Computed values

monoclinic LuPO4 (lutetium(III) phosphate) (space group P21/c, No. 14) by DFT-PBE (remark: doubtful: it includes the strain energy of another functional's geometry) -> energy relative to the P6222 phase 23.50 meV/atom
fluorite-type silicon(IV) oxide (space group Fm-3m, No. 225) by PW91 (remark: doubtful: it includes the strain energy of another functional's geometry) -> energy relative to the P6222 phase 1219 meV/atom
CO2 (space group P3121) by r2SCAN+D3(BJ)-ATM -> energy relative to the P6222 phase -178.4 meV/atom
tetragonal WSi2 (space group I4/mmm) by PW91 (remark: doubtful: it includes the strain energy of another functional's geometry) -> energy relative to the P6222 phase -67.96 meV/atom
cubic Mg2Ni (space group Fm-3m, No. 225) by MACE-MPA-0 (machine-learned potential) -> energy relative to the P6222 phase 211.7 meV/atom
trigonal TiO2 (titanium(IV) oxide) (space group P3221, No. 154) by GFN1-xTB (tight binding) -> energy relative to the P6222 phase 0.00 meV/atom
tetragonal moly disilicide by DFT-r2SCAN (remark: doubtful: it includes the strain energy of another functional's geometry) -> energy relative to the P6222 phase -35.29 meV/atom
hexagonal TaSi2 (tantalum disilicide) (space group P6/mmm, No. 191) by DFT-PBE (remark: doubtful: it includes the strain energy of another functional's geometry) -> energy relative to the P6222 phase 499.6 meV/atom